First-principles data

| crystal | symmetry | system | theory | remark | result |
|---|---|---|---|---|---|
| a-Al2O3 with a surface OH coverage of 7.2 per nm² | - | bis(tert-butylimido)bis(dimethylamido)molybdenum adsorbed on a full inhibitor layer of aniline (bound by aniline + OH* → C6H6N* + H2O; 4.5 per nm²), supercell area of 1.11 nm² | r²SCAN+rVV10 | crowded by its periodic images; one patch of a glass that a learned potential made; the slab has a lower form | smallest separation between an Mo atom of the molecule and an H atom of an inhibitor 3.18 angstrom; z(Mo, precursor) − z(top heavy atom, undisturbed layer) 3.9 angstrom; q_Bader of the adsorbed molecule 0.01 e |
| InGaZnO4 | P2/m | Rh on Ga's site, with its cations ordered, net spin 1 μB at charge +1 and 2 μB at charge 0 | HSE06 + one-dimensional multiphonon theory | such values missed their lab check badly, and real capture can be far faster | electron trapping cross-section at 300 K, direct multiphonon mechanism, trap charge +1 before capture 1.1e-14 cm²; electron trapping cross-section at 150 K, direct multiphonon mechanism, trap charge +1 before capture 2e-14 cm²; electron trapping cross-section at 450 K, direct multiphonon mechanism, trap charge +1 before capture 8e-15 cm²; electron trapping coefficient at 300 K via direct multiphonon emission, trap charge state +1 prior to capture 2.7e-07 cm³/s; activation energy of the electron capture cross-section near 300 K, charge state +1 -0.02 eV |